Calculated properties

According to r2SCAN, wurtzite AlP has a cell volume per atom of 20 Å^3/atom.
At the GFN1-xTB (tight binding) level, Si5C3Ge2 (space group I-4m2, #119) shows a cell volume per atom of 15 Å^3/atom.